Calculated properties

1. hexagonal ordered TiSb0.5P0.5 [No. 194]: r2SCAN quadrupole coupling size (Sb) 121 MHz, highest NQR line (Sb) 36.2 MHz, field gradient Vzz (P) 0.72 ×10²¹ V/m², field gradient's asymmetry (P) 0.00
2. Ga2TiF6 [P-3m1]: r2SCAN+U+rVV10 quadrupole coupling size (Ti) 2.04 MHz, highest NQR line (Ti) 0.438 MHz, field gradient Vzz (F) 9.30 ×10²¹ V/m², field gradient's asymmetry (F) 0.01
3. orthorhombic GeI3Cl [No. 31]: r2SCAN+rVV10 quadrupole coupling size (Cl) 49.3 MHz, highest NQR line (Cl) 24.7 MHz
4. tetragonal GdCoC [No. 131]: r2SCAN quadrupole coupling size (Co) 86.0 MHz, highest NQR line (Co) 18.4 MHz, field gradient Vzz (C) -2.64 ×10²¹ V/m², field gradient's asymmetry (C) 0.06
5. hexagonal Sc2VCo3 [No. 194]: r2SCAN quadrupole coupling size (V) 4.45 MHz, highest NQR line (V) 0.954 MHz, field gradient Vzz (Co) 2.67 ×10²¹ V/m², field gradient's asymmetry (Co) 0.12, quadrupole coupling size (Co) 27.1 MHz, highest NQR line (Co) 5.81 MHz
6. tetragonal ScNiPdAu [No. 119]: r2SCAN quadrupole coupling size (Ni) 16.6 MHz, highest NQR line (Ni) 8.31 MHz, field gradient Vzz (Pd) 6.70 ×10²¹ V/m², field gradient's asymmetry (Pd) 0.00, quadrupole coupling size (Pd) 107 MHz, highest NQR line (Pd) 32.1 MHz
7. tetragonal NiPt5Sb [No. 123]: r2SCAN quadrupole coupling size (Sb) 93.2 MHz, highest NQR line (Sb) 28.0 MHz
8. monoclinic Rb2Bi2NpS6 [No. 12]: r2SCAN+rVV10 quadrupole coupling size (Bi) 42.0 MHz, highest NQR line (Bi) 6.44 MHz
9. tetragonal SrMgIn2 [No. 123]: r2SCAN quadrupole coupling size (Mg) 0.997 MHz, highest NQR line (Mg) 0.299 MHz, field gradient Vzz (In) -7.46 ×10²¹ V/m², field gradient's asymmetry (In) 0.00, quadrupole coupling size (In) 139 MHz, highest NQR line (In) 23.2 MHz
10. Hf2MnAl [P4/mmm]: r2SCAN quadrupole coupling size (Mn) 15.1 MHz, highest NQR line (Mn) 4.53 MHz, field gradient Vzz (Al) -0.29 ×10²¹ V/m², field gradient's asymmetry (Al) 0.00, quadrupole coupling size (Al) 1.03 MHz, highest NQR line (Al) 0.308 MHz
11. triclinic C18H13BrN2O [No. 2]: r2SCAN+rVV10 quadrupole coupling size (Br) 546 MHz, highest NQR line (Br) 273 MHz
12. triclinic MgVP2O7 [No. 2]: r2SCAN+U quadrupole coupling size (V) 5.18 MHz, highest NQR line (V) 1.07 MHz
13. monoclinic CsSnICl2 [No. 11]: r2SCAN+rVV10 quadrupole coupling size (Cl) 24.4 MHz, highest NQR line (Cl) 12.2 MHz
14. tetragonal LaNiRuP2 [No. 119]: r2SCAN quadrupole coupling size (Ni) 0.486 MHz, highest NQR line (Ni) 0.243 MHz, field gradient Vzz (Ru) -1.06 ×10²¹ V/m², field gradient's asymmetry (Ru) 0.00, quadrupole coupling size (Ru) 11.8 MHz, highest NQR line (Ru) 3.54 MHz
15. tetragonal AcMgZn2In [No. 119]: r2SCAN quadrupole coupling size (In) 70.9 MHz, highest NQR line (In) 11.8 MHz
16. monoclinic KLiMgBr4 [No. 11]: r2SCAN+rVV10 quadrupole coupling size (Li) 0.058 MHz, highest NQR line (Li) 0.029 MHz, field gradient Vzz (Mg) -1.28 ×10²¹ V/m², field gradient's asymmetry (Mg) 0.31, quadrupole coupling size (Mg) 6.17 MHz, highest NQR line (Mg) 1.82 MHz